First-principles data

Formula & Space group & System & Functional & Enthalpy of formation [eV atom⁻¹] \\
\hline
Sc$_3$FeSe$_6$ & R$\bar{3}$ & - & DFT-PBEsol & -1.21 \\
TiSnSSe3 & - & sheet & DFT-PBEsol & -0.70 \\
Zn$_3$SeTe$_2$ & C222 & - & PET-OMAD-S (machine-learned potential) & -0.35 \\
Cs$_3$AsS$_4$ & I$\bar{4}$3m & - & DFT-HSE06 & -0.95 \\
Hf$_2$Co$_6$C & Fm$\bar{3}$m & - & PET-OMat-S (machine-learned potential) & -0.38 \\
Ta3Nb3In2 & I4mm & - & DFT-r2SCAN & -0.05 \\
Ti$_3$FeTe$_6$ & R$\bar{3}$ & - & DFT-HSE06 & -0.57 \\
Cs$_2$SnF$_4$I$_2$ & I4/mmm & - & DFT-r2SCAN & -2.35 \\
Ti$_2$FePtCo$_2$Al$_2$ & P$\bar{4}$m2 & - & DFT-PBEsol & -0.71 \\
In$_2$SnGeGa$_2$Se$_6$ & Amm2 & - & PET-OMat-S (machine-learned potential) & -0.36 \\
Sr$_2$PtH$_4$ & I4/mmm & - & DFT-HSE06 & -0.67 \\
Ta$_3$Nb$_4$Co$_6$ & R$\bar{3}$m & - & DFT-r2SCAN & -0.13 \\